Simulation summary

formula & symmetry & system & functional & remark & result & experimental value \\
\hline
MgB4 & Pnma & Cr substituting for Mg, 1 in 8 & optB88-vdW+U & doubtful: the moment doesn't fit the electron count, so bands are partly filled on this k-mesh & net spin moment of the cell 4.223 μB; largest spin moment on one atom 3.974 μB & - \\
K2Te5 & C2/m & neutral Cu interstitial, 28-atom cell, K-rich & DFT (PBEsol) & - & formation energy 0.41 eV & - \\
ULi2Br6 & P-31c & - & HISS & not the ground state & net magnetic moment 0.22 μB/atom & - \\
WMo$_4$S$_5$Se$_5$ & No. 8 & 2D form, 2 layers & HSE06+D3(BJ) & - & calculated smallest direct gap 1.843 eV & - \\
(110)-oriented Sc$_2$CoGa surface & No. 225 & 9.0 Å film & r2SCAN meta-GGA & not the ground state & net magnetic moment 0.15 μB/atom & - \\
(10$\bar{1}$0)-oriented Mg$_2$MnPd$_3$ surface & No. 164 & 11.4 Å film & DFT (PBEsol) & not the ground state & work function 4.04 eV & - \\
TaV$_2$Ge$_6$ & No. 21 & - & MACE-MPA-0 (machine-learned potential) & - & formation energy -0.18 eV/atom & - \\
K2PdS2 & Immm & Cu substituting for Pd, 1 in 7 & HSE06 hybrid DFT & - & calculated widest gap near the Fermi level 1.666 eV; calculated gap between filled and empty levels 1.666 eV; net spin moment of the cell 1 μB; largest spin moment on one atom 0.439 μB & - \\
LaPtGaN & P4/nmm & neutral Ga-on-La antisite, 32-atom cell & r2SCAN meta-GGA & - & density of states within about 0.4 eV of the Fermi level 0.306 states/eV per atom & - \\
In$_2$GaAlN$_4$ & No. 38 & neutral N-site vacancy (next to 2 Ga and 2 In), 32-atom cell & r2SCAN meta-GGA & - & mean outward shift of the defect site's first shell of neighbours -0.039 Å; largest shift of a host atom 0.198 Å & - \\
Ga$_2$AlAsTe$_2$S & No. 8 & - & MACE-MPA-0 (machine-learned potential) & - & shear modulus (Hill average) 19.30 GPa; Young's modulus (Hill average) 48.56 GPa; highest zone-centre vibration of the computed cell 449.2 cm⁻¹; energy of mixing from Ga2AlAsTe3 and Ga2AlAsS3 in the Cm structure -11.46 meV/atom; Poisson's ratio (Hill average) 0.258; longitudinal speed of sound in a polycrystal 3.630 km/s & - \\
LaPd$_2$Al$_3$ & No. 191 & In-on-Al substitution, 5.56% In & rMS-RPBEl & - & density of states within about 0.4 eV of the Fermi level 0.482 states/eV per atom & - \\
D03 triiron aluminide & - & - & r2SCAN meta-GGA & - & lattice constant a 5.786 Å & a = 5.79 Å (cF16) \\
enargite-type Cu$_3$SbS$_4$ & - & Bi-on-S substitution (site 3 of 3), 1 in 16 & DFT (PBEsol) & - & substitution energy 1.08 eV & - \\
CoPtNi2 & P4/mmm & neutral Ni vacancy, 32-atom cell & DFT (PBEsol) & - & density of states within about 0.4 eV of the Fermi level 1.359 states/eV per atom; spin polarisation near the Fermi level -60.85 %; net spin moment of the cell 28.7 μB; largest spin moment on one atom 1.889 μB & - \\
(110)-oriented Ti$_4$Al$_5$ surface & No. 139 & 6.1 Å film & HSE06 hybrid DFT & doubtful: it includes the strain energy of another functional's geometry & surface energy 2.02 J/m2 & - \\
Ta2PdAl3 & P63/mmc & (10-10) surface, 8.9 Å film & DFT (PBEsol) & - & work function 4.20 eV & - \\
(001)-oriented ZrIr surface & No. 63 & 8.6 Å film & r2SCAN+SOC & doubtful: it includes the strain energy of another functional's geometry & surface energy 2.18 J/m2 & - \\
Zr$_2$O & No. 136 & - & r2SCAN meta-GGA & - & density of states within about 0.4 eV of the Fermi level 0.514 states/eV per atom & - \\
ZrPt$_2$S$_2$Se$_4$ & No. 8 & - & DFT-LDA & doubtful: it includes the strain energy of another functional's geometry & formation energy -0.75 eV/atom & - \\
(11$\bar{2}$0)-oriented Zr$_3$MoAl$_2$N$_2$ surface & No. 156 & 4.8 Å film & r2SCAN meta-GGA & - & density of states within about 0.2 eV of the Fermi level 0.537 states/eV per atom & - \\
BiK2Rb & P-6m2 & - & r2SCAN+D4 & doubtful & hole mass (harmonic mean over directions) 1.552 m_e & - \\
(001)-oriented Ti$_3$MoRh surface & No. 63 & 8.8 Å film & HSE12s & - & calculated band gap 0.00 eV & - \\
Cd$_2$Cu$_3$Ga & No. 194 & - & r2SCAN meta-GGA & - & formation energy -0.08 eV/atom & - \\
Te (tellurium) & No. 221 & In at a substitutional site, 1 in 64 & DFT (PBEsol) & doubtful & substitution energy -0.46 eV & - \\
(010)-oriented V$_9$W surface & No. 11 & 6.3 Å film & SOGGA & - & work function 4.86 eV & - \\
YbF3 & Pnma & (010) surface, 16.9 Å film & DFT (PBEsol) & 4f levels left out & electron affinity 2.32 eV & - \\
(11$\bar{2}$0)-oriented Zr$_3$C surface & No. 166 & 9.7 Å film & DFT (PBEsol) & - & density of states within about 0.2 eV of the Fermi level 1.149 states/eV per atom & - \\
K$_{18}$Ba$_{18}$Sb$_{17}$Te & No. 160 & - & HSE06 hybrid DFT & doubtful: the k-mesh, or the interpolation on it, may be too coarse & calculated widest gap near the Fermi level 1.115 eV & - \\
Y$_6$In$_2$O & No. 225 & neutral O self-interstitial, 36-atom cell, from the pure elements & BEEF-vdW & doubtful: it includes the strain energy of another functional's geometry & formation energy -6.53 eV & - \\
SrTa$_2$O$_6$ (strontium metatantalate) & No. 162 & (11$\bar{2}$0)-oriented surface, 10.6 Å film & DFT (PBEsol) & - & ionization energy 7.68 eV & - \\
(101)-oriented Mg$_2$Au$_3$Bi surface & No. 123 & 12.7 Å film & HSE06 hybrid DFT & - & calculated band gap 0.00 eV & - \\